Calculated properties

With r²SCAN+rVV10, we obtain for polar orthorhombic (Pca21) HfO2 with Sc on 3.12% of the cation sites and P on 3.12% of the cation sites (0 GPa, one Hf30ScPO64 quasirandom supercell, spatially uniform +P to −P switching, cross-plane oxygen motion through Pbcm) (remark: this method missed its lab check; real films switch at far lower fields) a forward intrinsic coercive field (maximum-slope estimate from the switching path) of 33.4 MV/cm and an intrinsic coercive field from the maximum slope of the switching path, backward of 36.6 MV/cm.
With PBEsol at r²SCAN's lattice, we obtain for an oxygen interstitial in C-type yttrium oxide (charge 0, C1 symmetry, local vibrational mode: the only one, mainly a stretch of O-O) (remark: its lab check passed, but had no case like this) a harmonic wavenumber of 909 cm⁻¹.
With r²SCAN, we obtain for Bi migration by the vacancy mechanism in RhAl in Pm-3m (on Al's site, paired with a vacancy of Al, rich limits set by the pure elements or spontaneous vacancies, ignoring other compounds) (remark: this method missed its lab check; an upper bound; diffusion in real samples may be far faster) a diffusion activation energy at the equilibrium vacancy concentration under Rh-rich conditions of 1.43 eV and a diffusion activation energy at the equilibrium vacancy concentration under Al-rich conditions of 3.22 eV.
With r²SCAN+rVV10//rev-vdW-DF2, we obtain for HCOOH* → COOH* + H* on Ru(0001) precovered with 11.8 F/nm² (supercell area of 1.02 nm²) (remark: not checked against measurements) a reaction energy with each species adsorbed separately of 1.18 eV.
With HSE06 on r²SCAN geometries, we obtain for a Zn atom (bonded to 5 O; 3.99 Å from the defect) at an O vacancy (charge +2; the missing O was bonded to 3 Zn; nearest metals Zn at 2.1 Å, Zn at 2.2 Å, Zn at 2.8 Å, Zn at 2.8 Å and Zn at 3.2 Å) in non-crystalline In-Zn oxide of metal composition In:Zn = 1:2 (remark: such values missed their lab check; a learned potential made the glass) a ⁶⁷Zn quadrupole coupling constant (C_Q) of 12.9 MHz.
With rev-vdW-DF2//r²SCAN+rVV10, we obtain for the reaction TiH2* + F* + SiH4(g) → TiH3* + SiH3F(g) at a top Ti atom (originally bonded to 4 O and 2 F) on fluorinated anatase TiO2(101), with 10.3 F per nm² (1.16 nm² supercell) (remark: not checked against measurements; a state may be metastable) a ΔE of ligand uptake of 1.38 eV.
Calculations on aqueous-phase Si–N bond breaking by H3PO4 in silicon nitride modeled by the SiF3-NHSiH3 cluster (no additional explicit waters, 1 M etchant, associative pathway) with DLPNO-CCSD(T)/CBS//B3LYP-D4 plus ωB97M-V/SMD solvation (remark: this method missed its lab check) yield a Gibbs free energy of the reactant complex relative to the separated reactants at 25 °C of 24.1 kJ/mol, a ΔG for forming the first intermediate, an adduct, from the separate reactants at 25 °C of 23.7 kJ/mol, a free energy of the hydrogen-transfer transition state TS2 with respect to the isolated reactants at 25 °C of 38.2 kJ/mol, a ΔG of the second intermediate vs. separated reactants (adduct, 25 °C) of -9.1 kJ/mol, a G(TS3, Si-N breaking + H transfer) − G(separated reactants) at 25 °C of 23.6 kJ/mol and a Gibbs free energy change from the separated reactants to the product complex at 25 °C of -22.7 kJ/mol.
With GGA-PBEsol, we obtain for the band of the bend of OH bonded to Si (mixed with the Si-O stretch of OH bonded to Si; motion of the slab's own bonds; the 3rd highest in wavenumber of 3 such; 2 modes per cell) at the reacting site before the step Hf-O-H* + ZrCl4 → Hf-O-ZrCl3* + HCl (earlier: HfCl4 binds at O-H and loses Cl as HCl, then H2O replaces the grafted group's Cl with OH, releasing HCl (three times)) on (101)-oriented alpha-cristobalite SiO2 with 4.9 Q3 Si-OH surface sites per nm² (1.6 nm² surface cell) (remark: such values missed their lab check in r2SCAN+rVV10) an intensity-weighted band centre (harmonic) of 876 cm⁻¹.
Calculations on an As vacancy with added NH near the interface of Al2O3 on As-terminated In0.5Ga0.5As(001) (1.1 Å into the In0.5Ga0.5As from interface 1, the upper As-terminated (001) face of In0.5Ga0.5As against Al2O3) with HSE (remark: one site in one model; not checked against measurements) yield an Eb (positive if bound) relative to an isolated NH radical at fixed charge +1 of 4.87 eV, an Eb(NH) relative to the isolated NH radical, Eb > 0 if bound, EF = EV of In0.5Ga0.5As of 4.54 eV, an Eb (>0 bound, free NH radical reference) at midgap EF of In0.5Ga0.5As of 4.87 eV and a binding energy of NH (positive for bound) referenced to the free NH radical, EF at the conduction-band minimum of In0.5Ga0.5As of 4.87 eV.
Calculations on layered hexagonal (held flat) AlN with Mg on 16.7% of the cation sites and Si on 16.7% of the cation sites (clamped to the wurtzite phase's (0001) plane at 0% biaxial strain, one quasi-random Al32Mg8Si8N48 cell) with r²SCAN+rVV10 yield a mean net Bader charge of Al of 2.52 e, a mean net Bader charge of Mg of 1.70 e, a mean net Bader charge of Si of 3.17 e and a mean net Bader charge of N of -2.50 e.
Calculations on the solute Co on the (111) surface of Cu in Fm-3m (unreconstructed, with the B step (close-packed, with a triangular microfacet), on the vicinal (332) surface with terraces 11.7 Å wide, one Co per 7.6 Å of step, with Co attached to the step as an adatom) with GGA-PBEsol yield a magnetic moment on the Co atom of 1.8 μB.
Calculations on W on In's site next to Zn on Ga's site in InGaZnO4 in P2/m (with its cations ordered, on the In site with 6 O neighbours at a mean 2.19 Å, net spin 0 μB at charge +2 and 1 μB at charge +1) with r²SCAN (remark: this method missed its lab check) yield a charge-state transition level (2+/1+) referenced to the VBM of 1.59 eV and a charge-state transition level (2+/1+) under the CBM of 0.20 eV.
Calculations on substitutional In at the Ti site 0.8 Å below the Si/Ti-terminated TiSi(210) surface (a > c > b, In off-site after relaxation) with RPBE on rescaled rev-vdW-DF2 geometries (remark: the same calculation in rev-vdW-DF2 missed its lab check on pure metals) yield an energy change on replacing one titanium atom with indium drawn from gaseous InH3 less 3/2 H2, the removed atom going to solid titanium of 0.45 eV and a segregation energy relative to the equivalent site 5.1 Å below the surface (negative if this site is favored) of -1.87 eV.
Calculations on silicon on the aluminum site adjacent to zirconium on the aluminum site in 2H-aluminum nitride (most favourable atomic arrangement for each defect charge) with HSE (remark: not checked against measurements) yield a hydrostatic strain-induced shift in formation energy for charge state q = 0 at ΔV/V = -1.5% of 140 meV, a hydrostatic strain-induced shift in formation energy for charge state q = 0 at ΔV/V = +1.5% of -136 meV, a formation enthalpy change of the defect in charge state 0 with -2% equibiaxial strain in the (001) plane of 443 meV, a formation enthalpy change of the defect in charge state 0 with +2% equibiaxial strain in the (001) plane of -420 meV, a formation energy at -1% strain under [100] uniaxial stress relative to the unstrained crystal, charge state 0, energetically most favourable orientation of 57 meV and a formation energy at +1% strain under [100] uniaxial stress relative to the unstrained crystal, charge state 0, energetically most favourable orientation of -102 meV.
Calculations on surface-bound CH3CH(CH2)CH3 on aluminum-terminated Ni2Al3(10-11) with rev-vdW-DF2 yield a shortest C–Al bond length between adsorbate and surface of 2.03 Å and a C–C bond length in the adsorbate of 1.53 Å.
Calculations on the aqueous conversion of [CuI2(H2O)3] (square pyramidal, doublet) to [CuI2(H2O)4] (octahedral, doublet) (H₂O(l) used to balance the equation) with ωB97M-V/SMD//B3LYP-D4 with no outer waters (remark: not checked against measurements) yield a ΔG° at 25 °C of 10.1 kJ/mol.